Calculated properties

According to r2SCAN, substitutional W on Si sites at the MoSi₂(110)/TiN(111) interface (tetragonal MoSi₂, Ti-terminated TiN) (site of lowest segregation energy, one solute atom per 0.71 nm², near-coincidence match of 4:9 surface cells, in-plane rotation 0.1°, misfit accommodated by straining TiN 0.9% and 0.6%) (remark: an idealized interface, with no sites tried inside the TiN) has a smallest W-Si spacing around the W solute of 2.61 Å, a smallest W-Mo spacing around the W solute of 2.61 Å, a smallest W-Ti spacing around the W solute of 2.68 Å, a smallest W-N spacing around the W solute of 3.41 Å, a net atomic charge of the W solute (Bader) of -0.23 e and a local magnetic moment of the W solute from Hirshfeld analysis of 0.00 μ_B.